GeSi3C3Sn (space group Pm), substitutional B impurity at the C site (site 1 of 6), with 16.7% boron by r²SCAN → cell length a 6.006 Å, cell parameter along the b axis 3.324 Å, lattice parameter c 11.42 Å, ⟨d⟩ from the doped site to its 4 NNs 2.007 Å, change in cell volume per atom 1.677 %
La4BiSb (space group I4mm), substitutional Si impurity at the Sb site, 1 of 5 replaced by PBE → cell length a 4.678 Å, lattice parameter c 18.31 Å, ⟨d⟩ from the doped site to its 9 NNs 3.277 Å, change in cell volume per atom -0.887 %
TiAl, (110) film, about 10 Å thick ({100} on the underlying cubic axes), with Co for the outermost Al by PBE → work function Φ 3.70 eV
Sb2SeTe2 (space group R-3m), two-dimensional crystal, layer count 1 by LDA (remark: doubtful) → EA 4.25 eV